First-principles data

Crystal; Space group; System; Theory; Remark; Work function φ [eV]
TiPdAl; P63/mmc; (10-10) surface, 11.5 Å film; PBEsol; -; 4.91
trigonal IST; P-3m1, no. 164; (10-10)-oriented surface, slab thickness = 3.7 Å; HSE06; doubtful: this k-mesh is coarse for a metal; 4.40
L21 ScNi2Ga; -; (110)-oriented surface, slab thickness = 10.5 Å; HSE12s; -; 3.83
SnHgS2; P-1; (110) surface, 9.2 Å film; HSEsol; doubtful; 4.89
orthorhombic OsGa2; Fddd, no. 70; (001)-oriented surface, slab thickness = 4.3 Å; BLYP; -; 4.13
orthorhombic Pt5Al; Cmmm, no. 65; (010)-oriented surface, slab thickness = 5.8 Å; LDA; -; 5.74
cubic HfPdCuGa; F-43m, no. 216; (110)-oriented surface, slab thickness = 8.8 Å; r2SCAN; -; 4.34
rhombohedral CoPt; R3m, no. 160; (11-20)-oriented surface, slab thickness = 5.3 Å; BEEF-vdW; -; 5.15
tetragonal AlSnS2; I4/mcm, no. 140; (100)-oriented surface, slab thickness = 7.8 Å; r2SCAN; -; 3.76
rhombohedral Y2Pt6Si; R-3m, no. 166; (0001)-oriented surface, slab thickness = 17.3 Å; r2SCAN; -; 4.77
BaAuSn; P-6m2; (11-20) surface, 9.8 Å film; SG4; -; 3.33
PtIn2; I4/mcm; (101) surface, 8.5 Å film; PBEsol; -; 4.40
InAlNSb; P3m1; (11-20) surface, 5.8 Å film; TM; -; 4.74
hexagonal SrRh2; P6_3/mmc, no. 194; (10-10)-oriented surface, slab thickness = 9.3 Å; LDA; -; 1.99
orthorhombic La3Zn2Ga; Cmmm, no. 65; (100)-oriented surface, slab thickness = 7.8 Å; mBEEF; -; 3.15
FePt5; P4/mmm; (101) surface, 8.0 Å film; TM; -; 5.25
rhombohedral HfTaCN; R-3m, no. 166; (11-20)-oriented surface, slab thickness = 7.9 Å; vdW-DF2; -; 4.26
hexagonal Zr3NiCu2Al3; P-62m, no. 189; (10-10)-oriented surface, slab thickness = 11.2 Å; LDA; -; 3.66
tetragonal VW2Si6; I4/mmm, no. 139; (110)-oriented surface, slab thickness = 6.7 Å; optB88-vdW; -; 4.55
tetragonal Y2IrSi2; P4/mbm, no. 127; (100)-oriented surface, slab thickness = 9.7 Å; HISS+SOC; -; 3.43
Hf2Si; -; (10-10) film, about 12 Å thick, with Ta for the outermost Hf; r2SCAN; -; 4.16
orthorhombic InGa2N2As; Imm2, no. 44; (010)-oriented surface, slab thickness = 3.6 Å; vdW-DF3-opt2; -; 3.79
monoclinic Pd3AgZn; C2/m, no. 12; (001)-oriented surface, slab thickness = 7.0 Å; r2SCAN+SOC; -; 4.44
LaIr2Ge2; P4/nmm; (100) surface, 6.4 Å film; optB88-vdW; -; 4.09